slab model of the monoclinic Hf0.5Zr0.5O2 (010) surface (P21/c, free-standing, 6 cation layers), Hf and Zr in alternate planes, with 2 × (O replaced by 2 F) on each face per 27 Å² cell by r2SCAN+rVV10 (remark: not checked against measurements) -> surface stress component parallel to the 5.11 Å lattice vector (positive = tensile) 0.77 N/m, surface stress component perpendicular to the 5.11 Å axis (positive in tension) -0.77 N/m, surface shear stress magnitude along the 5.11 Å cell vector 0.79 N/m